First-principles data

HSE06 ΔSCF on r2SCAN+rVV10 geometries gives a C atom (in C4H10AlO; bonded to 3 H and Al) of the adsorbed product of the step O-H* + AlMe2(OiPr) → O-AlMe(OiPr)* + CH4 on amorphous SiO2 with 4.1 OH per nm² (coverage 0.69 per nm²) (remark: its lab check passed, but had no case like this; one small patch, and a learned potential made the glass; the surface is metastable, as it has a lower form; the product may have lower forms) an E_B(C 1s) (adsorbate-free surface E_vac = 0, calibrated to one experimental line) of 289.16 eV.

r2SCAN ΔSCF on r2SCAN+rVV10 geometries predicts that a C atom (in C6H15O3Si; bonded to 2 H, O and C; C-O 1.49 Å, C-C 1.50 Å) of reacted Si(OEt)4 (split into C6H15O3Si (on Hf and O) and C2H5O (on Hf)) on bare m-HfO₂(001) surface (adsorbed at an areal density of 0.95/nm²) (remark: its lab check passed, but had no case like this; the surface is metastable, as it has a lower form; other products may be lower) has an E_B(C 1s) (adsorbate-free surface E_vac = 0, calibrated to one experimental line) of 292.93 eV.